fluorinated monoclinic ZrO2(-111) surface at a F coverage of 18.0 nm⁻², reaction Zr(NMe2)2* + 2 F* → Zr vacancy + ZrF2(NMe2)2(g) at a top Zr atom (originally bonded to already come out onto the surface, 6.4 Å from its site, and has 6 F), for a reconstructed variant of the surface, lateral cell area 1.33 nm² by rev-vdW-DF2//r2SCAN+rVV10 (remark: not checked against measurements; includes a rearrangement of the surface; the surface has many rebuilt forms, and lower ones may exist; the surface is metastable, as it has a lower form) => desorption energy of the etching product 2.49 eV
(100) face of β-ZrF4, reaction Zr(hfac)4* → Zr vacancy + Zr(hfac)4(g) at a top Zr atom (originally bonded to 6 F), 1.54 nm² surface cell by HSE06-D3(BJ)//r2SCAN+rVV10 (remark: not checked against measurements; a state may be metastable; crowded by its periodic images) => desorption energy of the etching product 1.33 eV
(10-14) NiCl2 surface, reaction Ni(OiPr)2* → Ni vacancy + Ni(OiPr)2(g) at a top Ni atom (originally bonded to 5 Cl), 1.44 nm² surface cell by HSE06-D3(BJ)//r2SCAN+rVV10 (remark: not checked against measurements) => desorption energy of the etching product 3.35 eV
(01-12) face of α-AlF3 after addition of one AlF3 formula unit, reaction Al(TMEDA)* + 3 F* → AlF3(TMEDA)(g) (TMEDA = tetramethylethylenediamine) at the added Al atom (originally bonded to 5 F), 1.92 nm² surface cell by HSE06-D3(BJ)//r2SCAN+rVV10 (remark: not checked against measurements) => desorption energy of the etching product 3.71 eV
LaF3(0001), reaction LaCl* + 2 F* → La vacancy + LaF2Cl(g) at a top La atom (originally bonded to 9 F), 1.33 nm² cell by r2SCAN+rVV10 (remark: not checked against measurements) => desorption energy of the etching product 6.46 eV
ScF3(100) at its sixfold site, reaction Sc(acac)3* → Sc vacancy + Sc(acac)3(g) at a top Sc atom (originally bonded to 6 F), 1.62 nm² cell by ωB97M-V//r2SCAN+rVV10 (remark: not checked against measurements; a state may be metastable; crowded by its periodic images; includes a rearrangement of the surface; the vacancy's form may be peculiar to r2SCAN+rVV10) => desorption energy of the etching product 3.11 eV
InF3(01-12), reaction In(CO)* + 3 F* → In vacancy + InF3(CO)(g) at a top In atom (originally bonded to 6 F), 1.17 nm² cell by RPBE//r2SCAN+rVV10 (remark: not checked against measurements) => desorption energy of the etching product 2.96 eV
chlorinated monoclinic HfO2(-111), with 9.2 Cl per nm², reaction Hf(en)* + 4 Cl* → Hf vacancy + HfCl4(en)(g) (en = ethylenediamine) at a top Hf atom (originally bonded to 4 O and 3 Cl), 1.31 nm² cell by HSE06-D3(BJ)//r2SCAN+rVV10 (remark: not checked against measurements; includes the strain of a crowded layer; may include a rearrangement of the surface) => desorption energy of the etching product 2.04 eV